{"compound": "rhombohedral Al4C3", "space_group": "R-3m", "system": "+1.5% biaxial strain in the (0001) plane", "method": "GGA-PBEsol", "strain energy Es [meV atom⁻¹]": 6.680, "mean biaxial stress (tension positive) [GPa]": 6.064}
{"compound": "ordered Si0.375Ge0.625", "space_group": "Pm, no. 6", "system": "+1% biaxial strain in the (010) plane", "method": "GGA-PBEsol", "strain energy Es [meV atom⁻¹]": 2.374, "mean biaxial stress (tension positive) [GPa]": 1.747}
{"compound": "CuGaO8W2", "space_group": "P2, no. 3", "system": "-3% uniaxial strain along [100], other dimensions held", "method": "GGA-PBE", "strain energy Es [meV atom⁻¹]": 7.922, "uniaxial tensile stress (negative in compression) [GPa]": -7.253}
{"compound": "CuPt-ordered GaP0.5As0.5", "system": "-2% uniaxial strain along [11-20]", "method": "GGA-PBE", "strain energy Es [meV atom⁻¹]": 3.506, "uniaxial tensile stress (negative in compression) [GPa]": -2.461}
{"compound": "zinc-blende MnN", "system": "-2% biaxial strain in the (110) plane", "method": "PET-OMat-S (machine-learned potential)", "strain energy Es [meV atom⁻¹]": 5.476, "mean biaxial stress (tension positive) [GPa]": -4.660}
{"compound": "O2Ti(B)", "system": "-1.6% biaxial strain in the (001) plane", "method": "GGA-PBE", "strain energy Es [meV atom⁻¹]": 6.645, "mean biaxial stress (tension positive) [GPa]": -5.369}
{"compound": "ordered Ga0.75Al0.25N", "space_group": "P-43m, no. 215", "system": "+2% biaxial strain in the (110) plane", "method": "DFT-LDA", "strain energy Es [meV atom⁻¹]": 11.49, "mean biaxial stress (tension positive) [GPa]": 8.422}
{"compound": "half-Heusler PdSbSc", "space_group": "F-43m, no. 216", "system": "+0.75% biaxial strain in the (110) plane", "method": "GGA-PBEsol", "strain energy Es [meV atom⁻¹]": 1.312, "mean biaxial stress (tension positive) [GPa]": 1.420}
{"compound": "Pb3STe2", "space_group": "I4/mmm", "system": "-2.4% uniaxial strain along [001]", "method": "GGA-PBE", "strain energy Es [meV atom⁻¹]": 7.065, "uniaxial tensile stress (negative in compression) [GPa]": -2.996}
{"compound": "2H-S2Sn", "space_group": "P-3m1, no. 164", "system": "-3% uniaxial strain along [11-20]", "method": "SevenNet-l3i5+D3(BJ) (machine-learned potential)", "strain energy Es [meV atom⁻¹]": 6.841, "uniaxial tensile stress (negative in compression) [GPa]": -3.333}
{"compound": "ZrTiTa2Ir4Si4", "space_group": "Pm", "system": "-2% biaxial strain in the (001) plane", "method": "PET-OMAD-S (machine-learned potential)", "strain energy Es [meV atom⁻¹]": 14.19, "mean biaxial stress (tension positive) [GPa]": -7.816}
{"compound": "Hf2S3Se3Ti", "space_group": "P3m1, no. 156", "system": "+1.2% biaxial strain in the (0001) plane", "method": "PBE+D3(BJ)", "strain energy Es [meV atom⁻¹]": 2.784, "mean biaxial stress (tension positive) [GPa]": 1.788}
{"compound": "MgCdW2O8", "space_group": "P2", "system": "+2.4% uniaxial strain along [001]", "method": "GGA-PBE", "strain energy Es [meV atom⁻¹]": 3.643, "uniaxial tensile stress (negative in compression) [GPa]": 4.118}
{"compound": "C", "space_group": "Fd-3m, no. 227", "system": "+3% uniaxial strain along [001]", "method": "Tersoff (force field)", "strain energy Es [meV atom⁻¹]": 16.37, "uniaxial tensile stress (negative in compression) [GPa]": 30.55}
{"compound": "Co3IrSi4", "space_group": "R3, no. 146", "system": "-2% biaxial strain in the (0001) plane", "method": "MACE-MPA-0 (machine-learned potential)", "strain energy Es [meV atom⁻¹]": 12.70, "mean biaxial stress (tension positive) [GPa]": -9.162}
{"compound": "Ni3PtSi4", "space_group": "Pm, no. 6", "system": "+2.4% biaxial strain in the (010) plane, other dimensions held", "method": "GGA-PBE", "remark": "doubtful", "strain energy Es [meV atom⁻¹]": 15.86}